Computed values

- Cd4HgSe5 in R3m, at 2 GPa: MACE-MPA-0+D3(BJ) (machine-learned potential) volume 27.9 Å^3/atom
- HfZr2C2N in P-3m1: DFT (PBEsol) frequency of the lowest Γ-point optical mode (negative values denote imaginary frequencies) 142.8 cm-1, phonon-limited basal-plane resistivity at 300 K 9.945 μΩ·cm, phonon contribution to the c-axis resistivity at 300 K 14.29 μΩ·cm, electron-phonon coupling parameter 0.300, conduction-electron mean free path at 300 K 14.44 nm
- Ca3Ag2Zn2P4 in P-3m1: DFT-LDA N(E) within ~0.4 eV of E_F 0.105 states/eV per atom
- ThCaIBr5 in P1: rVV10 electron band mass 1.40 m_e
- In3B4P4As3 in R3m: rev-vdW-DF2 N(E) within ~0.4 eV of E_F 0.290 states/eV per atom
- Sc6SiGe2Se3 in C2/m: DFT (PBEsol) N(E) within ~0.4 eV of E_F 0.297 states/eV per atom, isotropic shear modulus μ (Hill approximation) 44.83 GPa, modulus of elasticity (Hill average) 113.8 GPa, max. Γ phonon freq. (computed cell) 334.6 cm-1, energy relative to the composition-weighted average of Sc2GeSe and Sc2SiSe in their R-3m forms 0.004 meV per atom, Poisson's ratio (Voigt–Reuss–Hill average) 0.270
- GaRu3NbTi in Amm2: r2SCAN meta-GGA volume 14.6 Å^3/atom
- PtCaBaO3 in C2/m: vdW-DF2 calculated smallest valence-to-conduction band gap at the same k-point 1.042 eV